[r²SCAN+D3(BJ)-ATM] Sc3CuO6 [P-1], -1.5% biaxial strain parallel to (010) (remark: doubtful): mean electronic relative permittivity = 6.116, long-wavelength refractive index (mean over directions) = 2.473
[DFT-LDA] CaMgS2 [P4/mmm], +1.2% biaxial strain in the (001) plane: energy relative to the unstrained cell = 2.681 meV/atom, mean in-plane stress, positive in tension = 1.973 GPa
[r2SCAN meta-GGA] hcp Au [P63/mmc], +1% uniaxial strain along [11-20], other dimensions held: lowest optical phonon at the zone centre (negative if imaginary) = 32.40 cm⁻¹
[SevenNet-0 (machine-learned potential)] CoNi3Cu2Sn2 [Fmmm] (remark: without LO-TO splitting): highest zone-center phonon frequency = 247 cm-1